{"compound": "non-polar orthorhombic (Pbcn) HfO2 with La on 12.5% of the cation sites and compensating vacancies on 3.12% of the O sites, with the dopants filling adjacent cation planes in turn, normal to the polar phase's b axis", "system": "fully relaxed Hf28La4O62 supercell", "method": "r2SCAN+rVV10", "volume per cation site [Å³]": 36.52}
{"compound": "GaN (wurtzite), Ca content 16.7% and Si content 16.7% of cation sites", "system": "ε = -2% (biaxial), (0001) film, Ga32Ca8Si8N48 SQS supercell, collective wurtzite-to-wurtzite inversion via the layered-hexagonal geometry", "method": "r2SCAN+rVV10", "volume per cation site (at the transition state) [Å³]": 24.97, "c/a ratio (at the transition state)": 1.812, "calculated band gap (at the transition state) [eV]": 1.03}
{"compound": "Mg,W-codoped polar orthorhombic Hf0.5Zr0.5O2 (Pca2₁) with 6.25% Mg and 6.25% W on the cation sites", "system": "stress-free, single Hf14Zr14Mg2W2O64 special quasirandom structure, collective polarization reversal through the nonpolar tetragonal intermediate", "method": "r2SCAN+rVV10", "remark": "the tetragonal structure is distorted", "volume per cation site (at the transition state) [Å³]": 33.49, "calculated band gap (at the transition state) [eV]": 3.17}
{"compound": "polar o-HfO2 with 6.25% of the cations replaced by Lu and 1.56% of the O sites left vacant as compensation", "system": "(001) thin film under -2% biaxial strain, one quasirandom Hf30Lu2O63 supercell", "method": "r2SCAN+rVV10", "volume per cation site [Å³]": 32.48, "mean polar displacement of the anions from their fluorite sites [Å]": 0.285, "mean in-plane stress (positive if tensile) [GPa]": -10.1}
{"compound": "wz-Zn0.67Mg0.33O with Ga and compensating vacancies on 4.17% and 2.08% of the cation lattice sites, respectively", "system": "no applied stress, one quasirandom Zn29Mg16Ga2O48 supercell, single-domain homogeneous reversal by way of the h-BN-type structure", "method": "r2SCAN+rVV10", "volume per cation site (at the transition state) [Å³]": 22.49, "c/a ratio (at the transition state)": 1.348, "calculated band gap (at the transition state) [eV]": 2.01}
{"compound": "wurtzite AlN with B on 12.5% of the cation sites and La on 12.5% of the cation sites", "system": "stress-free, one quasi-random Al36B6La6N48 cell, lowest unconstrained path found for polarization reversal in 48 formula units", "method": "r2SCAN+rVV10", "volume per cation site (at the transition state) [Å³]": 22.89, "c/a ratio (at the transition state)": 1.563, "calculated band gap (at the transition state) [eV]": 2.68}
{"compound": "polar o-HfO2 with 6.25% of the cations replaced by In and 1.56% of the O sites left vacant as compensation", "system": "film orientation (111), biaxial strain 0%, one Hf30In2O63 SQS, switching path: uniform, via tetragonal", "method": "r2SCAN+rVV10", "volume per cation site (at the transition state) [Å³]": 33.18, "calculated band gap (at the transition state) [eV]": 4.11}
{"compound": "GaN in the flat-layer P6_3/mmc-type hexagonal structure (planarity imposed), with Mg on 8.33% and Si on 8.33% of cation sites", "system": "epitaxially strained to the (0001) plane of the wurtzite phase at +2% biaxial strain, single Ga40Mg4Si4N48 SQS", "method": "r2SCAN+rVV10", "volume per cation site [Å³]": 21.62, "c/a ratio": 1.478, "mean in-plane stress (positive if tensile) [GPa]": -9.3}
{"compound": "wurtzite AlN with Mg on 16.7% of the cation sites and Si on 16.7% of the cation sites", "system": "(0001) film at 0% biaxial strain, one quasi-random Al32Mg8Si8N48 cell, lowest unconstrained path found for polarization reversal in 48 formula units", "method": "r2SCAN+rVV10", "volume per cation site (at the transition state) [Å³]": 21.26, "c/a ratio (at the transition state)": 1.622, "calculated band gap (at the transition state) [eV]": 3.25}
{"compound": "La,V-codoped polar orthorhombic HfO2 (Pca2₁) with 3.12% La and 3.12% V on the cation sites", "system": "no applied stress, Hf30LaVO64 quasirandom supercell (one configuration), homogeneous reversal via polar-spacer layer interchange", "method": "r2SCAN+rVV10", "remark": "another path to the same state is lower", "volume per cation site (at the transition state) [Å³]": 35.35, "calculated band gap (at the transition state) [eV]": 2.36}
{"compound": "holmium-doped HfO2, antipolar orthorhombic phase (Pbca), 12.5% of cation sites doped, 3.12% of oxygen sites vacant as compensation", "system": "cell and ions relaxed to zero stress, single Hf28Ho4O62 SQS cell", "method": "r2SCAN+rVV10", "volume per cation site [Å³]": 33.75}
{"compound": "polar o-HfO2 co-doped with cation-site Sc (6.25%) and anion-site H (3.12%)", "system": "stress-free, single Hf30Sc2O62H2 special quasirandom structure, collective polarization reversal through the nonpolar tetragonal intermediate", "method": "r2SCAN+rVV10", "volume per cation site (at the transition state) [Å³]": 32.99, "calculated band gap (at the transition state) [eV]": 4.92}